Computed values

- gas-phase ligand-exchange reaction RuCl₄ + Zn(C₂H₅)₂ → Ru(C₂H₅)Cl₃ + Zn(C₂H₅)Cl: PW6B95-D3(BJ)//ωB97X-D3(BJ) (remark: not checked against measurements; a ground state's spin is unsure) ΔHr(T = 298 K) -146.6 kJ/mol
- hydroxylated m-HfO₂(001) with 7.6 bridging OH/nm², band of the antisymmetric Hf-O stretch of OH bonded to two Hf (4 modes per cell) at the reacting site after the step O-H* + MoO2Cl2 → O-MoO2Cl* + HCl, 1.1 nm² supercell: r²SCAN+rVV10 (remark: not checked against measurements; the product may have lower forms; less sure, as it couples to atoms that were held) IIR per cell (E ⊥ surface) 19 km/mol
- amorphous In-Ga oxide (In:Ga = 1:5), Ga atom (bonded to 4 O; 3.01 Å from the defect) at an O vacancy holding one H (charge -1; as H on metal; the missing O was bonded to 1 In and 2 Ga; nearest metals Ga at 1.6 Å, Ga at 2.0 Å, In at 2.2 Å, Ga at 3.3 Å and Ga at 3.3 Å): LAK on r²SCAN geometries (remark: such values missed their lab check; a learned potential made the glass; metals trap two of the electrons, and in HSE06 such forms are almost never as stable as charge +1) C_Q (e²qQ/h) of ⁷¹Ga 23.9 MHz
- the reaction HCOOH* → COOH* + H* on Mo(110) precovered with 2.9 (CH3)3CN per nm², 1.75 nm² cell: optB88-vdW//rev-vdW-DF2 (remark: the same calculation in rev-vdW-DF2 missed its lab check on clean surfaces' barriers; the clean surface's cell may differ in width) transition-state energy relative to that on the clean surface, both referenced to the gas phase 0.13 eV
- Al(Me-amd)(C2H5) adsorbed on Al/Cu-terminated η2-CuAl(001) (axes b < c < a), Me-amd: N,N'-dimethylacetamidinate: r²SCAN+rVV10//rev-vdW-DF2 (remark: the same calculation in rev-vdW-DF2 missed its lab check) reaction energy to form it from solid aluminum and gaseous CH₄, NH₃ and H₂ 3.28 eV
- GaInO₄Zn (R3m), lithium dopant on an indium site (Li_In), ordered host, defect in charge state -2: r²SCAN + T-matrix (remark: not checked against measurements; the defect's scattering is probably a little low; a charged defect's resonance can depend on the cell's size; the real, disordered material conducts heat much less well; rough, as an atom is too loosely held to be harmonic) f_res,min from the phonon scattering phase shifts, sharp or broad resonance 4.1 THz
- hydroxylated (101) face of α-cristobalite SiO₂ with 4.9 OH nm⁻² present as single silanols, band of the rock of CH3 bonded to Al (the higher in wavenumber of 2 such; 3 modes per cell) at the reacting site after the step O-SiMe3* + [AlMe2(OiPr)]2 → O-Al2Me3(OiPr)2* + SiMe4 (earlier: SiMe3(NMe2) binds at O-H and loses NMe2 as HNMe2), 1.6 nm² supercell: rev-vdW-DF2 (remark: such values missed their lab check in r2SCAN+rVV10; the product may have lower forms; less sure, as it couples to atoms that were held) harmonic vibrational frequency (intensity-weighted average) 717 1/cm
- a-GaZnO (Ga:Zn = 1:2), Ga atom (with a share of the trapped electrons; neighbours O at 1.86, 1.87 and 1.92 Å; nearest metal Ga at 2.62 Å; 1.56 Å from the defect) at an O vacancy (charge 0; the missing O was bonded to 3 Ga and 1 Zn; nearest metals Ga at 1.6 Å, Ga at 1.7 Å, Ga at 2.1 Å, Zn at 2.4 Å and Ga at 3.1 Å): HSE06 on r²SCAN geometries (remark: such values missed their lab check; a learned potential made the glass) C_Q (e²qQ/h) of ⁷¹Ga -12.4 MHz, electric-field-gradient (EFG) asymmetry η 0.58
- vertically stacked bilayer of SnSSe over SnS₂ (SnSSe ordered S-Sn-Se from below) in AbC AbC stacking, atomic planes listed from the bottom, A/B/C for anions, layers strained to share one in-plane unit cell: rev-vdW-DF2 (remark: not checked against measurements) E_VBM − E_vac (top side) -6.047 eV, E_CBM w.r.t. the vacuum above the top surface -5.278 eV
- interstitial H at the coincidence interface of Si-terminated NiSi2(111) with N-terminated TiN(111), one solute atom per 0.88 nm², matched at 7:12 surface cells, rotated by 10.9°, TiN strained by -2.8% and -2.8%: RPBE (remark: the same calculation in r2SCAN missed its lab check; an idealized interface, with no sites tried inside the TiN; the conductor would break within itself first; the fracture surfaces are metastable) free-surface minus interface segregation energy per solute atom (Rice-Wang, negative = embrittling), with the solute on the NiSi₂ fracture surface -0.71 eV
- antipolar orthorhombic (Pbca) HfO2 with Y on 6.25% of the cation sites and compensating vacancies on 1.56% of the O sites, clamped to the polar phase's (111) plane at +2% biaxial strain, in its own lowest orientation, one quasi-random Hf30Y2O63 cell: r²SCAN+rVV10 (remark: not checked against measurements) shortest cell edge in the pseudocubic setting 5.087 Å, median of the three pseudocubic lattice parameters 5.107 Å, max(apc, bpc, cpc) 5.265 Å
- a-InZnO (In:Zn = 5:1), In atom (bonded to 5 O; 3.45 Å from the defect) at interstitial H (charge -1; as H on metal; nearest metals Zn at 1.7 Å, In at 2.2 Å, In at 2.4 Å, Zn at 3.1 Å and In at 3.1 Å): r2SCAN (remark: such values missed their lab check, which had only other elements; a learned potential made the glass; usually not the lowest form at this charge; includes a lasting rearrangement of the glass) ¹¹⁵In C_Q 187 MHz, electric-field-gradient (EFG) asymmetry η 0.38